{"formula": "cubic Laves phase CaPt2", "xc": "r2SCAN, from the Fermi surface", "mean free-carrier plasma frequency ωpl [eV]": 4.85}
{"formula": "intermetallic Ba2NiGa", "sg": "R3m, #160", "xc": "r2SCAN+rVV10", "site magnetic moment (max.) [μB]": 0.06, "magnetization [T]": 0.00, "magnitude of the spin polarisation P at the Fermi energy [%]": 0.00}
{"formula": "O3-NaScO2", "case": "wavelength: 589", "xc": "HSE06 with independent particles", "absorption coefficient α at λ = 589 nm from the HSE06 band structure [per μm]": 0, "ion-clamped IPA dielectric constant computed on HSE06 bands": 3.27, "Abbe number from the HSE06 band structure": 42.2}
{"formula": "CaZn4Se5", "sg": "P3m1", "case": "(11-21) surface", "xc": "r2SCAN", "surface energy γ [J m-2]": 0.35}
{"formula": "intermetallic LaMg5Ga2(121) surface", "sg": "Immm, #71", "xc": "r2SCAN", "work function φ [eV]": 3.74}
{"formula": "intermetallic Er11Ir4Tl9(100) surface", "sg": "Cmmm, #65", "xc": "r2SCAN", "work function φ [eV]": 3.11}
{"formula": "Ag1 As1 Hg1 O4", "sg": "Cmcm, #63", "xc": "r2SCAN", "formation enthalpy [eV atom⁻¹]": -0.84}
{"formula": "orthorhombic ZnSiN2", "xc": "r2SCAN, static, by perturbation theory", "maximum co-polarised NLO coefficient d in the static limit [pm/V]": 2.35, "static Kurtz–Perry effective NLO coefficient dKP [pm/V]": 1.672}
{"formula": "intermetallic Ni8Ru", "sg": "I4/mmm, #139", "xc": "r2SCAN+rVV10", "incompressibility [GPa]": 229}
{"formula": "intermetallic LiBa2Pd", "sg": "P63/mmc, #194", "xc": "r2SCAN", "r2SCAN electron-phonon resistivity at 300 K in the lowest-resistivity direction, including any SOC correction [μΩ·cm]": 64.46}
{"formula": "As1 In1 S4", "sg": "I-4, #82", "xc": "r2SCAN+rVV10", "average volume per atom [Å³ per atom]": 25.3}
{"formula": "Nb2 Si1 Te4", "sg": "P-1, #2", "xc": "AMSET without the carriers' screening of phonons (r2SCAN's bands fitted to HSE06's, with spin-orbit coupling)", "μp at 600 K from AMSET [cm²/(V s)]": 100, "p-type PF_max (AMSET, 600 K) [μW/(cm K²)]": 34.8, "thermoelectric power from AMSET for 10¹⁹ holes/cm³ at 600 K [μV/K]": 309, "figure of merit zT at 600 K and optimal hole doping, using an assumed value of κl": 1.20, "AMSET hole mobility along the second-best axis at 600 K [cm²/(V s)]": 76, "polar optical phonon scattering rate of holes in the pure crystal at 600 K [per ps]": 17.3}